Simulation summary

## CsZnScTe₂Se [Cmcm, orthorhombic]
r²SCAN+rVV10 results
ΔH_f: -1.3 eV atom⁻¹